| Crystal | System | Method | Remark | Infrared intensity (per cell, summed over both in-plane directions) [km/mol] |
|---|---|---|---|---|
| amorphous SiO2 with 4.1 OH per nm² | band of the antisymmetric C-H stretch of CH3 bonded to Si (4 modes per cell) at the reacting site after the step O-H* + SiMe3(OMe) → O-SiMe2(OMe)* + CH4, 1.5 nm² cell | GGA-PBEsol | not checked against measurements; one small patch, and a learned potential made the glass; the product may have lower forms; rough, from few k-points | 1500 |